{"compound": "wurtzite GaN", "space_group": "P63mc", "system": "Mn on Ga's site next to P on N's site, charge 0, spin 2, about C3v symmetry, nucleus: Ga with 4 N at 1.94 to 2.01 Å, 4.65 Å from the atom with the most spin", "method": "DD-PBE0 on HSE06 geometries", "remark": "the isotropic part lacks core polarization", "isotropic ⁶⁹Ga hyperfine coupling a [MHz]": 3.90, "axial ⁶⁹Ga hyperfine coupling b (A∥ = a + 2b) [MHz]": 0.28}